Calculated properties

B1 aluminum nitride, biaxially strained by -0.8% in the (111) plane; PET-MAD-S 1.6 (machine-learned potential); E(ε) − E(0): 2.279 meV per atom; avg. in-plane stress (+ = tension): -5.511 GPa
chalcopyrite zinc germanium arsenide, -1% uniaxial strain parallel to [001]; PBE+D3(BJ); E(ε) − E(0): 0.489 meV per atom; uniaxial stress (tension positive): -0.677 GPa
Ru6Ge2Si (No. 174), biaxially strained by -0.5% in the (0001) plane; PET-OMAD-S (machine-learned potential); E(ε) − E(0): 0.879 meV per atom; avg. in-plane stress (+ = tension): -2.065 GPa
Ag2ClBr (No. 166), biaxially strained by +3% in the (0001) plane; revPBE+D3(BJ); E(ε) − E(0): 2.786 meV per atom; avg. in-plane stress (+ = tension): 0.680 GPa
Sn4Cu4PdAu3 (No. 38), -0.75% uniaxial strain parallel to [100]; PBE (remark: doubtful); E(ε) − E(0): 0.397 meV per atom
Zn4CdSe5 (No. 119), biaxially strained by -1% in the (100) plane; PET-OMAD-S (machine-learned potential); E(ε) − E(0): 1.596 meV per atom; avg. in-plane stress (+ = tension): -1.092 GPa
Mo2WNbSe8 (No. 25), under biaxial strain of +3% in the (010) plane, other dimensions fixed; rev-vdW-DF2; E(ε) − E(0): 23.18 meV per atom; avg. in-plane stress (+ = tension): 5.452 GPa
bridgmanite (magnesium metasilicate) (No. 62), +0.75% uniaxial strain parallel to [100]; rigid-ion Morse (force field); E(ε) − E(0): 0.547 meV per atom; uniaxial stress (tension positive): 2.652 GPa
TaVC2 (No. 166), under biaxial strain of +1% in the (0001) plane, other dimensions fixed; PET-MAD-S 1.6 (machine-learned potential); E(ε) − E(0): 3.298 meV per atom; avg. in-plane stress (+ = tension): 5.176 GPa
bismuth(III) sulfide (Bi2S3) (No. 166), biaxially strained by -1.5% in the (0001) plane; rev-vdW-DF2; E(ε) − E(0): 3.728 meV per atom; avg. in-plane stress (+ = tension): -1.500 GPa
Li2TaNbO6 (R-3), +1.5% uniaxial strain along [0001], other dimensions held; SevenNet-l3i5 (machine-learned potential); E(ε) − E(0): 1.894 meV per atom; uniaxial stress (tension positive): 3.664 GPa
ZrAlCN (No. 123), under biaxial strain of +1.5% in the (001) plane, other dimensions fixed; PET-OMAD-S (machine-learned potential); E(ε) − E(0): 8.972 meV per atom; avg. in-plane stress (+ = tension): 8.235 GPa
VNiCu (Imm2), +3% uniaxial strain along [001]; WC (remark: doubtful: it includes the strain energy of another functional's geometry); E(ε) − E(0): 7.413 meV per atom
CoMoTi (No. 46), biaxially strained by +2.4% in the (100) plane; PET-OMat-S (machine-learned potential); E(ε) − E(0): 15.31 meV per atom; avg. in-plane stress (+ = tension): 7.073 GPa
SnSiO4 (No. 65), -0.5% uniaxial strain parallel to [100]; r2SCAN; E(ε) − E(0): 0.394 meV per atom; uniaxial stress (tension positive): -2.213 GPa
V4AgLuO12 (No. 2), biaxially strained by +1% in the (001) plane; PBEsol; E(ε) − E(0): 0.851 meV per atom; avg. in-plane stress (+ = tension): 0.929 GPa
titania (anatase), biaxially strained by +2.4% in the (001) plane; PBE; E(ε) − E(0): 10.74 meV per atom; avg. in-plane stress (+ = tension): 6.349 GPa
InAlAsBi (Pmm2), +3.6% shear strain between [010] and [001]; RPBE; E(ε) − E(0): 3.668 meV per atom; shearing stress (τ): 1.011 GPa
Al2PAs (R3m), +4.5% biaxial strain in the (0001) plane, other dimensions held; GFN1-xTB (tight binding); E(ε) − E(0): 39.69 meV per atom; avg. in-plane stress (+ = tension): 5.889 GPa
Ge2ZrTiO8 (No. 3), biaxially strained by -0.75% in the (001) plane; rigid-ion Morse (force field); E(ε) − E(0): 1.421 meV per atom; avg. in-plane stress (+ = tension): -2.606 GPa
Zn2SSe (No. 156), biaxially strained by -1% in the (0001) plane; MACE-MPA-0 (machine-learned potential); E(ε) − E(0): 1.828 meV per atom; avg. in-plane stress (+ = tension): -1.355 GPa
NiMnInAl (No. 123), under biaxial strain of +3% in the (001) plane, other dimensions fixed; MACE-MPA-0 (machine-learned potential); E(ε) − E(0): 16.23 meV per atom; avg. in-plane stress (+ = tension): 5.472 GPa
CoNi2Si6 (Immm), -0.8% biaxial strain in the (001) plane; MACE-MPA-0 (machine-learned potential); E(ε) − E(0): 1.572 meV per atom; avg. in-plane stress (+ = tension): -2.412 GPa
ZnHgTe2 (No. 160), under biaxial strain of +2% in the (11-20) plane, other dimensions fixed; PET-OMat-S+D3(BJ) (machine-learned potential); E(ε) − E(0): 7.651 meV per atom; avg. in-plane stress (+ = tension): 1.839 GPa